Calculated properties

wurtzite GaN, Al–vacancy defect pair (Al_Ga–V_Ga), charge 0, spin 3/2, about Cs symmetry, nucleus: Ga with 4 N at 1.92 to 1.96 Å, 1.92 Å from the atom with the most spin, mean of 2 alike, the lower in isotropic coupling's size of 2 such | PBEsol on HSE06 geometries | e²qQ/h for ⁶⁹Ga 8.88 MHz | ∫(ρ↑ − ρ↓) dV over the atom's Voronoi cell -0.001 electrons